{"compound": "Al₃O₃N in non-crystalline form", "system": "reaction Al-O + HCl → Al-Cl + H-O of one molecule with one Al-O bond, at one 1.81 Å bond picked for a low transition state, with the attacked Al bonded to 4 O and 1 N, and the leaving O to 3 Al at angles of 102° and 130° to the bond", "method": "r²SCAN on r²SCAN+rVV10 geometries", "remark": "the same calculation in r2SCAN+rVV10 missed its lab check on reaction energies; a learned potential made the glass; other bonds change too; the search is unsure in glasses with a metal; the molecule falls apart with no barrier; the attacked bond doesn't fully break", "reaction energy (from the free gas and the empty glass, negative if favourable) [eV]": 1.46}
{"compound": "reaction AlH2(dmap)* → AlH2* + dmap* on Al/Cu-terminated θ-CuAl2(101)", "system": "dmap: 1-dimethylamino-2-propoxide", "method": "RPBE//rev-vdW-DF2", "remark": "this method puts whole depositions too far uphill; a bond is so stretched that an adsorbate may be little more than its pieces", "reaction energy (each species adsorbed separately) [eV]": 0.55}
{"compound": "bond scission in adsorbed CH₃CHCHC yielding CH₂CHCHC* + H* on the Ni/Si termination of NiSi(010) (Miller indices for b < a < c)", "method": "rev-vdW-DF2", "remark": "not checked against measurements", "reaction energy (each species adsorbed separately) [eV]": 0.03}
{"compound": "reaction AlCpCl* → Al(Cp)* + Cl* on Al-terminated Ni2Al3(10-11)", "method": "r²SCAN+rVV10//rev-vdW-DF2", "remark": "this method puts whole depositions too far uphill", "reaction energy (each species adsorbed separately) [eV]": -0.19}